Compound & System & Theory & Remark & ⁶⁹Ga quadrupole coupling constant [MHz] & Voronoi spin population of the atom [electrons] \\
\hline
hexagonal gallium mononitride & K substituting for Ga, charge +1, spin 3/2, about Cs symmetry, nucleus: Ga with 4 N at 1.93 to 1.95 Å, 1.95 Å from the atom with the most spin, mean of 2 alike & r2SCAN on HSE06 geometries & a state with opposed spins is lower; the ground state is unsure & 15.8 & -0.008 \\